Computed values

| formula | case | method | local moment μ_Cl (within atomic spheres, t = 107.48 fs) [Bohr magnetons] |
|---|---|---|---|
| initially bare TiN(111), ending in Ti, then modified (N replaced by 3 Cl: 3.2 per nm²) | recoil ejection of Cl from the surface, T = 0 K, cell area A = 0.93 nm², E$_{recoil}$ = 5.047 eV, outward and ⊥ surface, outermost Cl bound to 3 substrate Ti atoms, single trajectory | r2SCAN molecular dynamics | 0.36 |